Si2N2O [Cmc21], sinoite structure, axes c < b < a, in tension along [100], other stresses relaxed by r²SCAN (remark: past the first instability in r2SCAN) -> effective elastic modulus of the slowest sound wave at tensile strain ε = 30% 27.4 GPa
VC [Fm$\bar{3}$m, cubic], stretched along [100], otherwise unconstrained by r²SCAN (remark: past the first instability in r2SCAN) -> effective elastic modulus of the slowest sound wave at tensile strain ε = 5% 177.7 GPa, effective elastic modulus of the slowest sound wave at tensile strain ε = 7.5% 145.0 GPa, effective elastic modulus of the slowest sound wave at tensile strain ε = 10% 107.4 GPa, effective elastic modulus of the slowest sound wave at tensile strain ε = 15% 29.9 GPa
Ti$_5$Si$_3$ [P6$_3$/mcm, hexagonal], structure type Mn$_5$Si$_3$, shear plane (01$\bar{1}$0), shear direction [0001], other σ$_{ij}$ = 0 by r²SCAN -> lowest Christoffel eigenvalue ρv² over all propagation directions at 21% shear strain 33.3 GPa
WC [P$\bar{6}$m2, hexagonal], WC-type crystal, [2$\bar{1}$$\bar{1}$3] tensile test, cell otherwise free to relax by r²SCAN (remark: past the first instability in r2SCAN) -> effective elastic modulus of the slowest sound wave at tensile strain ε = 15% -133.1 GPa
NaCl [Fm$\bar{3}$m, cubic], stretched along [111], otherwise unconstrained by r²SCAN -> effective elastic modulus of the slowest sound wave at tensile strain ε = 17.5% 4.6 GPa
GaN [F$\bar{4}$3m, cubic], stretched along [100], otherwise unconstrained by r²SCAN (remark: past the first instability in r2SCAN) -> effective elastic modulus of the slowest sound wave at tensile strain ε = 35% -3.7 GPa, effective elastic modulus of the slowest sound wave at tensile strain ε = 37.5% -16.6 GPa
CuBe [Pm$\bar{3}$m, cubic], pure shear stress on the (110) plane in the [1$\bar{1}$1] direction by r²SCAN (remark: the structure may change to another form before the highest stress) -> lowest Christoffel eigenvalue ρv² over all propagation directions at 24.5% shear strain 11.7 GPa